Calculated properties

Crystal  Space group  System  Theory  Remark  Result
HgGa4As4S  Cm  -  DFT-HSE06  -  calculated widest gap near the Fermi level 1.134 eV; calculated gap between filled and empty levels 1.134 eV
fluorite calcium fluoride  -  substitutional Bi impurity at the Ca site, 1 out of 16  PBEsol+D3(BJ)  -  net spin moment of the cell 1 μB; largest spin moment on one atom 0.470 μB
Hf2ZrTi2S10  P-3m1  -  r2SCAN+D3(BJ)  -  lattice constant a 3.558 Å; lattice constant c 28.94 Å
Zr₃Ru₂Si₄  C2/m  -  PET-MAD-S 1.6 (machine-learned potential)  without LO-TO splitting  top optical phonon 437 cm⁻¹
PtGeTe  P2₁3  neutral Ge monovacancy, 24-atom cell, μ_i = μ_i(pure element)  DFT-PBEsol  -  defect formation energy 2.57 eV
Ba2TaAs3  -  (100) film, about 13 Å thick (on the ordered crystal's own axes)  BLYP  -  work function 2.02 eV
Ca2Co3O8  C2/m  Cl substituting for O (site 1 of 3), 1 in 16  HSE12s  -  net spin moment of the cell 5 μB
La2ZnPtO6  C2/m  Ga substituting for Zn, 1 in 4  WC  doubtful: the moment doesn't fit the electron count, so bands are partly filled on this k-mesh  net spin moment of the cell 0.553 μB; largest spin moment on one atom 0.137 μB
Pd₅Zn₆  C2/m  substitutional Ag impurity at the Pd site (site 3 of 3), 1 out of 15  DFT-PBEsol  -  density of states within about 0.4 eV of the Fermi level 0.318 states/eV per atom
BaFe2H6  P6/mmm  (10-11) surface, 6.2 Å film  DFT-HSE06  -  calculated band gap 0.00 eV
Zn₂Cd₂SSe₂Te  Amm2  -  DFT-PBEsol  -  mean distance from Zn to its 4 nearest neighbours 2.480 Å
Sc₆InAl₅  Immm  neutral Sc monovacancy (next to 7 Al, 1 In and 6 Sc), supercell of 24 atoms  DFT-PBEsol  -  density of states within about 0.4 eV of the Fermi level 0.627 states/eV per atom